DFT results

crystal & symmetry & functional & volume per atom [A^3/atom] \\
\hline
Rb$_{4}$AgCu$_{3}$F$_{12}$ & I4/mmm & r²SCAN+U & 14.6 \\